compound & symmetry & system & theory & remark & result \\
\hline
trigonal TeSbCl & P3m1 & - & MACE-MPA-0+D3(BJ) (machine-learned potential) & - & bulk modulus B 21 GPa \\
orthorhombic PbSn2HgTe4 & Imma & ordering with Imma symmetry, 62% of pairs unlike & PET-OMat-S (machine-learned potential) & - & ΔEf -0.25 eV per atom \\
tetragonal Ti5WMn4 & P4/mmm & - & optB88-vdW & - & D(E) averaged from about 0.2 eV below to about 0.2 eV above EF 1.137 states/eV per atom \\
tetragonal Cd5OTe4 & I-4m2 & - & r²SCAN & - & harmonic average of the effective mass of holes over crystal directions 0.767 m_e \\
orthorhombic MoRu2Co & Cmcm & - & r²SCAN & doubtful: it includes the strain energy of another functional's geometry & ΔEf 0.00 eV per atom \\
Lu3InC & Pm-3m & +1.6% biaxial strain in the (110) plane & r²SCAN & - & D(E) averaged from about 0.2 eV below to about 0.2 eV above EF 0.098 states/eV per atom; half-trace of the in-plane stress tensor (compression negative) 3.437 GPa \\
Nb2Ga3 & P-1 & - & PBEsol+DMFT & - & computed energy gap 0.00 eV \\
rhombohedral MgZn3S2Se2 & R3m & - & PBEsol & - & polycrystalline shear modulus in the Voigt-Reuss-Hill approximation 25.54 GPa; modulus of elasticity (Hill average) 67.84 GPa; second-order elastic constant C11 108.2 GPa; second-order elastic constant C12 47.87 GPa; second-order elastic constant C13 40.94 GPa \\
tetragonal La4Tl2O & I4/mmm & - & r²SCAN & - & mean atomic volume 30.1 A^3/atom \\
HfTiVTa2C5 & Pm & +1.6% biaxial strain in the (001) plane & r²SCAN & - & maximum first-shell V–neighbour separation r_max 2.342 angstrom; strain along the (001) plane normal -0.961 % \\
Sc2VAlO6 & R3 & - & AM05 & - & computed energy gap 0.00 eV \\
tetragonal Ti2Fe2Rh2ZnAl & P-4m2 & - & PBEsol & without LO-TO splitting & ω_max(Γ) 364 cm⁻¹ \\
tetragonal Mn6C2O & P-421m & - & PBEsol & - & magnetic moment per atom 1.26 μB/atom \\
Ta2FeZn & P4/mmm & - & LDA & - & D(E) averaged from about 0.2 eV below to about 0.2 eV above EF 0.814 states/eV per atom; mean magnitude of the group velocity on the Fermi surface 3.118 10⁵ m/s; polycrystalline shear modulus in the Voigt-Reuss-Hill approximation 89.96 GPa; modulus of elasticity (Hill average) 238.2 GPa; second-order elastic constant C11 365.0 GPa; second-order elastic constant C12 160.9 GPa \\
MnCo7 & P-6m2 & - & r²SCAN & doubtful & lowest Γ-point phonon frequency excluding acoustic modes (imaginary reported as negative) 60.25 cm⁻¹ \\
C26H18N4Ni & Cmc21 & at 6 GPa & rVV10 & doubtful: the cell isn't fully relaxed & computed minimum direct band gap 1.044 eV \\
monoclinic HfSi6CGe6 & Cm & - & PBEsol & - & mean atomic volume 18.9 A^3/atom \\
orthorhombic MgTiAu4 & Cmmm & - & HSE06 & - & D(E) averaged from about 0.2 eV below to about 0.2 eV above EF 0.257 states/eV per atom; polycrystalline shear modulus in the Voigt-Reuss-Hill approximation 51.90 GPa; modulus of elasticity (Hill average) 138.7 GPa; Hill-averaged Poisson ratio 0.336; vL (polycrystal) 3.872 km/s; polycrystalline shear wave velocity 1.923 km/s \\
tetragonal Nb2PtNiCu2Al2 & P-4m2 & - & r²SCAN & - & ΔEf -0.39 eV per atom \\
tetragonal Cd3Dy & I4/mmm & uniaxially strained by -1.2% along [110] & PBEsol & - & magnetic moment per atom 0.00 μB/atom \\
orthorhombic Ta3Cr5 & Cmmm & uniaxially strained by -1.5% along [010] & PBEsol & - & mean atomic volume 13.5 A^3/atom \\
hexagonal ScTiNi4Al2 & P-6m2 & - & PBEsol & - & ΔEf -0.58 eV per atom \\
rhombohedral Mg7S5SeTe & R3m & - & MACE-MPA-0 (machine-learned potential) & - & polycrystalline shear modulus in the Voigt-Reuss-Hill approximation 40.51 GPa; modulus of elasticity (Hill average) 100.9 GPa; second-order elastic constant C11 117.5 GPa; second-order elastic constant C12 40.47 GPa; second-order elastic constant C13 38.13 GPa; second-order elastic constant C33 127.5 GPa \\
rhombohedral HgCoS2 & R-3m & - & MACE-MPA-0 (machine-learned potential) & doubtful: it relaxed to a cell whose proportions differ from the given one's by over 8% & lowest Γ-point phonon frequency excluding acoustic modes (imaginary reported as negative) 19.26 cm⁻¹ \\